Computed values

formula & space group & case & method & remark & result \\
\hline
zinc-blende GaAs & F-43m & Cu on Ga's site next to Sn on Ga's site, in its lowest form at each charge & r2SCAN & - & V$_{rel}$ (q = 0) 5.9 Å3; lower bound over defect orientations of the formation energy change per unit tensile biaxial strain in the (001) plane, defect charge 0 -66 meV/%; largest (most positive or least negative) strain derivative of the formation energy among defect orientations, (001) biaxial tension, q = 0 -3 meV/%; strain derivative of the defect formation energy for uniaxial stress along [110] (tensile strain positive), charge state 0, minimum over defect orientations -38 meV/%; highest slope of formation energy vs. tensile strain among defect orientations, uniaxial stress along [110], charge 0 26 meV/% \\
rutile SnO$_2$ & - & Ir atom occupying a Sn lattice site, charge +2, spin 1/2, about D2h symmetry, nucleus: O with 1 Ir at 1.87 Å and 2 Sn at 2.24 Å, 1.87 Å from the atom with the most spin, mean of 2 alike & HSE06 & - & isotropic part of the ¹⁷O hyperfine tensor 8.18 MHz; ¹⁷O dipolar hyperfine coupling T (A∥ = a$_{iso}$ + 2T) 18.4 MHz; ¹⁷O quadrupole coupling constant -3.32 MHz; quadrupolar asymmetry parameter η$_Q$ 0.53; spin density integrated over the atom's Voronoi cell -0.033 electrons; s contribution to the site's PAW-sphere spin magnetisation -0.001 electrons \\
the reaction Si2H6* → SiH3SiH2* + H* on Si-terminated Mo3Si(110) precovered with 7.4 Br per nm² & - & 1.35 nm² cell & rev-vdW-DF2 & the layer rearranges into a higher form than its reference, and a lower one may exist & Si–H distance in the transition state, breaking bond 2.28 Å; magnitude of the imaginary frequency at the transition state in the rigid-slab approximation 524 cm⁻¹; net Bader charge of the adsorbate at the transition state -0.31 e; ZPE correction to E$_a$,fwd -0.05 eV \\
Cl out-diffusion at the Mo/Si-terminated tetragonal MoSi$_2$(110) surface & - & 1.9 Cl atoms/nm², from its most stable site 2.15 to 4.3 Å deep to that on the surface & r²SCAN+rVV10 on rescaled rev-vdW-DF2 geometries & not checked against measurements; metastable, as a structure with a displaced host atom lies over 1 eV lower; a lower route may have been missed; the saddle leads to a state with a displaced host atom; not the effective barrier, as the route passes a lower minimum that would trap the atom & saddle-point energy relative to the initial site, ZPE not included 0.20 eV \\
amorphous In-Zn-O with In:Zn = 1:1 & - & H atom (neighbours Zn at 1.68 Å (which has 3 O), Zn at 1.73 Å (3 O), In at 2.42 Å (5 O); nearest O at 2.99 and 3.04 Å) at an O vacancy holding one H (charge +1; as H on metal; the missing O was bonded to 1 In and 2 Zn; nearest metals Zn at 1.7 Å, Zn at 1.9 Å, In at 2.2 Å, Zn at 3.3 Å and Zn at 3.5 Å) & LAK on r²SCAN geometries & such values missed their lab check, which had only other elements; a learned potential made the glass & nuclear quadrupole coupling constant C_Q of ²H 0.058 MHz; η$_Q$ 0.56 \\
interstitial B at the metastable form of the coincidence interface of Si-terminated NiSi2(111) with N-terminated TiN(111) & - & most stable site, one solute atom per 0.88 nm², matched at 7:12 surface cells, rotated by 10.9°, TiN strained by -2.8% and -2.8% & r2SCAN & an idealized interface, with no sites tried inside the TiN; the clean interface may be only metastable & nearest N neighbour distance from the B solute 1.46 Å; nearest Ni neighbour distance from the B solute 1.98 Å; Bader charge of the B solute 1.38 e; Voronoi polyhedral volume of the B solute atom 8.6 Å3 \\
amorphous In-Ga-O with In:Ga = 1:5 & - & H atom (neighbours Ga at 1.61 Å (which has 3 O), In at 1.97 Å (5 O); nearest O at 2.54 and 2.55 Å) at an O vacancy holding one H (charge +1; as H on metal; the missing O was bonded to 1 In and 2 Ga; nearest metals Ga at 1.7 Å, In at 2.1 Å, Ga at 2.3 Å, Ga at 3.2 Å and Ga at 3.4 Å) & HSE06 on r²SCAN geometries & such values missed their lab check, which had only other elements; a learned potential made the glass & nuclear quadrupole coupling constant C_Q of ²H 0.084 MHz; η$_Q$ 0.12 \\
H migration along a Σ3 [1-10](112) symmetric tilt boundary of bcc-W & - & - & RPBE & the same calculation in r2SCAN missed its lab check & segregation energy, E$_{seg}$, with respect to the most stable bulk site in W (negative for attraction) -0.61 eV \\
aqueous oxidation of the Si-H bond of SiH(NH2)2-H (a cluster model of hydrogen-rich nitride or polysilazane) by peracetic acid & - & 3 further explicit waters, etchant at 1 mol/L, multistep oxidation & ωB97M-V/SMD//B3LYP-D4 & this method missed its lab check; no saddle was found, so a constrained structure stands in for it; in ωB97M-V/SMD it lies below a neighboring minimum, so is no barrier from that side & G$_{rel}$ of the 1st TS (forming Si–O bond, 25 °C, zero at separated reactants) 27.5 kJ mol⁻¹ \\
amorphous Ga-Zn oxide (Ga:Zn = 5:1) & - & O atom (bonded to 2 Ga and 1 Zn at 1.81 to 2.03 Å), defect-free, quenched sample 3 & r²SCAN with semicore states & such values missed their lab check; a learned potential made the glass & ¹⁷O quadrupolar coupling constant C_Q 4.42 MHz \\
gaseous B(O)H & - & name: hydridooxoboron & G0W0@ωB97X-D3(BJ)//ωB97X-D3(BJ) & not checked against measurements & ionization energy of occupied level 4, counted from the highest, degenerate levels grouped 30.6 eV \\
tetragonal (P42/nmc) ZrO2 with Sc on 12.5% of the cation sites and compensating vacancies on 3.12% of the O sites & - & clamped to the polar phase's (001) plane at -2% biaxial strain, in its own lowest orientation, one quasi-random Zr28Sc4O62 cell & r2SCAN & not checked against measurements & average ion-clamped dielectric constant ε$_∞$ 4.98 \\
amorphous In-Zn oxide (In:Zn = 5:1) & - & In atom (bonded to 5 O; 2.85 Å from the defect) at an O vacancy holding one H (charge -1; as H on metal; the missing O was bonded to 3 In; nearest metals In at 1.7 Å, In at 2.0 Å, In at 2.3 Å, In at 2.9 Å and Zn at 3.4 Å) & HSE06 on r²SCAN geometries & such values missed their lab check, which had only other elements; a learned potential made the glass; the structure isn't a minimum in HSE06; it may ionize in a larger cell; metals trap two of the electrons, and in HSE06 such forms are almost never as stable as charge +1 & ¹¹⁵In quadrupolar coupling constant C_Q -175 MHz \\
amorphous indium gallium zinc oxide with an atomic ratio of In:Ga:Zn = 5:1:3 & - & O atom (bonded to 2 In and 2 Zn; 3.37 Å from the defect) at interstitial H (charge +1; as a hydroxyl; nearest metals Zn at 2.4 Å, Zn at 2.5 Å, Zn at 2.5 Å, In at 2.6 Å and In at 2.7 Å) & r2SCAN & not checked against measurements; a learned potential made the glass; the structure isn't a minimum in HSE06; includes a lasting rearrangement of the glass; without the cell's charged background, about 0.2 eV higher per unit of positive charge; with the core hole its sign may differ & initial-state O 1s core-level shift (CLS) from the mean O binding energy in the defect-free film 0.16 eV; defect-induced initial-state shift in the O 1s binding energy of the same atom 0.08 eV \\
ordered Ga$_{0.25}$Al$_{0.75}$P & P-43m, cubic & C atom occupying a Ga lattice site, an ordered alloy & HSE06 & this method missed its lab check & (+/-) charge transition level above the VBM 1.74 eV; (+/-) charge transition level below the CBM 0.56 eV \\
anatase TiO$_2$ & - & Mn atom occupying a Ti lattice site, net spin 2 μB at charge +1 and 3 μB at charge 0 & r2SCAN & the same atoms are lower as another defect; the spin is unsure; may be a broken-symmetry spin state; the host also self-traps holes; from an extrapolated curve; such barriers missed their lab check, and real ones can be far lower & classical hole-capture energy barrier from the crossing of the configuration-coordinate curves, initial charge 0 0.17 eV; E$_b$ (Marcus), hole capture, q = 0 0.18 eV \\
monoclinic HfO$_2$ & P2$_1$/c, monoclinic & vacancy-Al pair (Vac$_\text{O}$–Al$_\text{Hf}$), on the O site with 3 Hf neighbours at a mean 2.08 Å, net spin 0 μB at charge +1 and 1 μB at charge 0 & HSE06 & the host also self-traps holes; such energies were too low in their lab check & vertical photoluminescence energy for hole capture at charge 0 3.10 eV; E$_{abs}$ for hole photoemission to the valence band from q = +1 (vertical) 5.43 eV \\
F_O in low-density a-InGaZnO$_4$ (4.75 g/cm³) & - & at an O site originally bonded to Ga at 1.82 Å, In at 2.06 Å, In at 2.11 Å & DD-PBE0 & a learned potential made the glass; not checked against measurements; one site in one model & Fermi level, counted upwards from the conduction band minimum, at which the ion takes two electrons and parts into a neutral O vacancy and a distant ion (charge +1) -0.32 eV \\
monoclinic ZrO$_2$ & P2$_1$/c, monoclinic & Sn atom occupying a Zr lattice site, net spin 1 μB at charge +1 and 0 μB at charge 0 & HSE06 & the host also self-traps holes; from an extrapolated curve; such barriers missed their lab check, and real ones can be far lower & classical hole-capture energy barrier from the crossing of the configuration-coordinate curves, initial charge 0 0.14 eV; E$_b$ (Marcus), hole capture, q = 0 0.15 eV \\
bixbyite La$_2$O$_3$ & - & W atom occupying a La lattice site, on the 24d site with 6 O neighbours at a mean 2.45 Å & HSE06 & spin-orbit coupling matters here, and is left out; less sure for a partly filled d or f shell; r2SCAN misplaces the host's 4f levels; the host's gap may be too narrow & (+/0) charge transition level above the VBM 4.01 eV; donor ionization energy (+/0) 0.93 eV; acceptor ionization energy (0/-) 4.39 eV; (0/-) charge transition level below the CBM 0.55 eV \\
surface reaction SiHBr$_2$(ads) → SiBr$_2$(ads) + H(ads) on ScSi(010) with mixed Sc/Si termination (c < a < b) & - & - & RPBE//rev-vdW-DF2 & an adsorbate has partly split; only an estimate, as no saddle converged & activation energy (E$_a$) relative to the adsorbed reactant state 0.39 eV \\
Ni interstitial in a-Si$_2$N$_2$O & - & charge 0, mean over cells' lowest sites & r2SCAN & this method missed its lab check; a learned potential made the glass & d$_{min}$(Ni–X), X = any neighbouring atom 1.92 Å \\
α-cristobalite SiO2(101) with 4.9 single silanols per nm² & - & band of the O-H stretch of OH bonded to Hf and Si (one mode per cell) at the reacting site after the step Hf-O-H* + SiH(NMe2)3 → Hf-O-SiH(NMe2)2* + HNMe2 (earlier: HfCl4 binds at O-H and loses Cl as HCl, then H2O replaces the grafted group's Cl with OH, releasing HCl (three times)), 1.6 nm² cell & rev-vdW-DF2 & such values missed their lab check in r2SCAN+rVV10; the product may have lower forms & harm. freq. 3571 cm⁻¹ \\
reconstructed bare β-Si$_3$N$_4$(0001) & - & one impact of a neutral 50 eV Ar atom, incident at 30° from the normal, on a line that passes 0.99 Å from N 1.7 Å below the top and 1.98 Å from Si 1.9 Å below the top, slab at 0 K, depths below the host's highest atom, negative above it & r²SCAN molecular dynamics & one trajectory, not a mean & potential energy change ΔV at 257.7 fs along the trajectory 15.46 eV; potential energy change ΔV at 422.7 fs along the trajectory 6.06 eV \\